DFT results

* Sc3In5 (Cmmm): PBEsol lowest optical-branch frequency at the BZ center (negative for an imaginary mode) 54.62 1/cm
* tetragonal Ca3HfMoO7 (I4mm): MACE-MPA-0 (machine-learned potential) lowest optical-branch frequency at the BZ center (negative for an imaginary mode) -120.2 1/cm
* KScIn2Br6 (R3): PET-OMat-S (machine-learned potential) lowest optical-branch frequency at the BZ center (negative for an imaginary mode) 34.52 1/cm
* monoclinic Cs2CaMn2Te4 (C2/m): PET-OMat-S (machine-learned potential) (remark: not the ground state) lowest optical-branch frequency at the BZ center (negative for an imaginary mode) 39.03 1/cm
* Pd4CuIn (C2/m): PET-OMAD-S (machine-learned potential) lowest optical-branch frequency at the BZ center (negative for an imaginary mode) 100.5 1/cm
* Hf3NbZn8 (P3m1): PET-OMat-S (machine-learned potential) lowest optical-branch frequency at the BZ center (negative for an imaginary mode) 75.62 1/cm
* wurtzite MgO (P63mc): PBEsol lowest optical-branch frequency at the BZ center (negative for an imaginary mode) 191.9 1/cm, one-third of the trace of the high-frequency dielectric tensor 3.010, static refractive index n(0) averaged over directions 1.735, optical anisotropy Δn (ne − no) 0.032; vs lab value: MgO (Fm-3m): electronic permittivity = 2.944 (single crystal, 300 K); MgO (periclase, Fm-3m): refractive index = 1.74 (visible light)
* Au5Pd2Zn (I4/mmm): MACE-MPA-0 (machine-learned potential) lowest optical-branch frequency at the BZ center (negative for an imaginary mode) 59.69 1/cm
* monoclinic MgSc2Se2S2 (C2): MACE-MPA-0+D3(BJ) (machine-learned potential) lowest optical-branch frequency at the BZ center (negative for an imaginary mode) 85.64 1/cm
* LiNbRuSi (F-43m): PET-OMat-S+D3(BJ) (machine-learned potential) lowest optical-branch frequency at the BZ center (negative for an imaginary mode) 259.5 1/cm
* Ni7Ga3 (C2/m): PBEsol lowest optical-branch frequency at the BZ center (negative for an imaginary mode) 95.42 1/cm
* trigonal CsGeBiCl6 (P312): HISS lowest optical-branch frequency at the BZ center (negative for an imaginary mode) -99.45 1/cm
* tetragonal ZrPt5Cu2 (I4/mmm): PBEsol lowest optical-branch frequency at the BZ center (negative for an imaginary mode) 91.45 1/cm
* tetragonal PbZn4S5 (I4/mmm): PET-OMat-S (machine-learned potential) lowest optical-branch frequency at the BZ center (negative for an imaginary mode) -146.9 1/cm
* tetragonal AuAlSiO4 (I-4): SevenNet-0+D3(BJ) (machine-learned potential) lowest optical-branch frequency at the BZ center (negative for an imaginary mode) -41.57 1/cm
* monoclinic ordered CdSe0.125S0.375Te0.5 (C2): PET-OMat-S (machine-learned potential) lowest optical-branch frequency at the BZ center (negative for an imaginary mode) 31.61 1/cm